Cu5Au6Ga [Immm] / r2SCAN meta-GGA / bare Drude plasma energy: 7.93 eV / LSPR quality factor −ε′/ε″ (λ = 633 nm): 2.3 / solar absorptance αs (opaque): 20 % / luminous transmittance of a 10 nm thick film: 47 % / width of the hyperbolic frequency range: 0.00 eV / mean interband ε″ (800–2500 nm): 20
AgSnBi [R-3m] / r2SCAN+rVV10 / DOS at the Fermi level (SOC included): 0.27 per eV per atom
PdCu6Au12 [R-3] / r2SCAN meta-GGA / worst-axis resistivity scaling figure of merit ρ0 × λ: 11.0 ×10⁻¹⁶ Ω m²
K6RaBr8 [Fm-3m] / r2SCAN+rVV10 shifted to the HSE06 gap / photon energy at which the direct absorption coefficient reaches 10 μm⁻¹: 6.38 eV / absorption coefficient at 589 nm from direct transitions: 0.00 per μm / ideal solar conversion efficiency of a 0.5 micron thick PV cell without phonon-assisted absorption: 0.0 %